DFT results

crystal, case, method, remark, result
Al on Zr's site in a stack of monoclinic ZrO2(010) between TiN(001) electrodes, "2.4 Å from the electrode's outer plane at interface 1, at a site bonded to 1 N + 6 O, 9.2×10¹³ per cm²", LAK, one site in one model, "number of electrons donated to the metal gate by the defect, Bader partitioning -0.32; Bader charge on Al 2.60 e"
N replacing O in the TiN(001)/m-HfO2(010)/TiN(001) stack with 3.7 additional O per square nanometre, "distance to the outermost electrode plane 2.1 Å, interface 1, neighbours: 2 Hf, 1 Ti, sheet density 9.4×10¹³ cm⁻²", r²SCAN, one site in one model, "number of electrons donated to the metal gate by the defect, Bader partitioning -0.25; shortest bond distance from the N atom, to a neighboring Ti 1.84 Å; Bader charge on N -1.63 e"
interstitial H in a stack of orthorhombic Hf0.5Zr0.5O2 between TiN(111) electrodes with 5.6 more O per nm², "2.5 Å from the outermost atomic plane of the electrode at interface 1, 6.3×10¹³ cm⁻²", r²SCAN, one site in one model, "number of electrons donated to the metal gate by the defect, Bader partitioning -0.37; shortest bond distance from the H atom, to a neighboring Hf 1.95 Å; Bader charge on H -0.55 e"
an O vacancy in a stack of amorphous Al2O3 between Mo(110) electrodes with 6.2 more O per nm², "9.6 Å from the electrode's outer plane at interface 2, in the amorphous Al2O3, at a site bonded to 3 Al, 8.9×10¹³ per cm²", r²SCAN, one site in one model; unstable Bader basins, "number of electrons donated to the metal gate by the defect, Bader partitioning -0.05"